First-principles data

Formula & System & Method & Remark & Result \\
\hline
indium gallium oxide (amorphous, 1 In per 5 Ga) & O atom (bonded to 3 Ga; 3.68 Å from the defect) at an O vacancy with two H 4.2 and 7.2 Å away (charge +2; as one H on metal and a hydroxyl; the missing O was bonded to 3 Ga; the metals nearest to the vacant site are Ga at 1.9 Å, Ga at 2.2 Å, Ga at 2.3 Å, Ga at 3.0 Å and Ga at 3.0 Å) & HSE06 on r2SCAN geometries & such values missed their lab check; a learned potential made the glass & ¹⁷O QCC (C_Q) 4.22 MHz \\
amorphous Ga-Zn oxide (Ga:Zn = 1:1) & O atom (bonded to 2 Ga and 1 Zn; 2.33 Å from the defect) at interstitial H (charge -1; as a hydroxyl; nearest metals Ga at 2.4 Å, Ga at 2.6 Å, Zn at 2.7 Å, Ga at 2.8 Å and Ga at 2.8 Å) & DFT (r2SCAN) & such values missed their lab check; a learned potential made the glass; metals trap two of the electrons & ¹⁷O QCC (C_Q) 4.34 MHz; η$_Q$ 0.43 \\